First-principles data

formula; space group; system; functional; remark; result
RhSi; Pnma; vanadium substitutional on silicon; r²SCAN; -; "Bader charge of V 1.26 e; magnetic moment of V 0 μB; relaxation volume 3.5 Å³; shortest V-Rh distance 2.35 Å; shortest V-Si distance 2.68 Å"
AlIr; Pm-3m; vanadium substitutional on iridium; r²SCAN; -; "Bader charge of V 0.47 e; magnetic moment of V 2.23 μB; relaxation volume 1.6 Å³; shortest V-Al distance 2.61 Å; shortest V-Ir distance 2.98 Å"
Si; Fd-3m; V on Si's site at the coherent twin boundary on (111), charge +1; r²SCAN; "the charge may not stay on the guest; the cell has no gap, so the charge may not stay on the guest"; "Bader charge of V (on the site nearest the fault plane) 0.93 e; distance from V to its nearest atom (on the site nearest the fault plane) 2.437 Å; Bader charge of V (far from the fault) 0.92 e; distance from V to its nearest atom (far from the fault) 2.439 Å"
C2SiTi3; P6_3/mmc; vanadium diffusing interstitially; r²SCAN; -; "Bader charge of V (at the transition state) 0.24 e; magnetic moment of V (at the transition state) 1.78 μB; relaxation volume (at the transition state) 14.2 Å³; shortest V-Si distance (at the transition state) 2.34 Å; shortest V-Ti distance (at the transition state) 2.55 Å"
Cu; Fm-3m; vanadium substitutional, supercell with 108 lattice sites; r²SCAN; -; "Bader charge of V 1.02 e; shortest V-Cu distance 2.56 Å; displacement of V off the lattice site 0.00 Å; coordination number of V 12; relaxation volume 4.0 Å³; isotropic value of the elastic dipole tensor 4.1 eV"
V on Ni's site in amorphous Ni50Zr50; -; mean over sites; r²SCAN; a learned potential made the glass; "Bader charge of V -0.57 e; Bader volume of V 18.2 Å³; magnetic moment of V 1.70 μB; distance from V to its nearest atom 2.45 Å"
C; Fd-3m; substitutional V on the C site at the (111) intrinsic stacking fault, defect charge of +1; r2SCAN (VASP); -; "Bader charge of V (on the site nearest the fault plane) 1.5 e; shortest V-C distance (on the site nearest the fault plane) 1.768 Å; displacement of V off its site (on the site nearest the fault plane) 0.56 Å; Bader charge of V (far from the fault) 1.5 e; shortest V-C distance (far from the fault) 1.758 Å; displacement of V off its site (far from the fault) 0.54 Å"